Simulation summary

Within optB88-vdW//r2SCAN+rVV10, the reaction PhPO3H2 → C6H6O3P* + H* (by O-H scission, opening one of the surface's Si-O bonds; PhPO3H2 = phenylphosphonic acid) on SiOCH model surface of methylated a-SiO2 (2.8 Si-CH3/nm², 1.4 OH/nm²) (1.45 nm² cell) (remark: r2SCAN+rVV10 missed its lab check on barriers; a lower path may exist; one patch of a glass that a learned potential made; the slab may have a lower form) is found to have an activation barrier relative to the adsorbed state of 1.76 eV and an energy of the transition state with respect to the separated reactants of 0.14 eV.
Within r2SCAN+rVV10, the etch step (*N)3SiF + H2O(g) → (*N)2SiF(OH) + *NH (H2O breaking the Si-N back bond) on amorphous Si3N4 substrate covered with NH2 at 4.3 per nm² and NH at 4.3 per nm² (at the Si that starts bonded to F at 1.61, N at 1.74, N at 1.74 and N at 1.75 Å, whose 1.74 Å bond breaks, 1.16 nm² cell) (remark: this method missed its lab check on barriers; a lower path may exist; its edge-sharing tetrahedra may be unusually reactive; one patch of a glass that a learned potential made; one site of one small amorphous model; the surface is metastable, as it has a lower form) is found to have an Ea (from the adsorbed state) of 2.13 eV, an energy of the transition state with respect to the infinitely separated reactants of 1.51 eV and a reverse barrier height of 2.29 eV.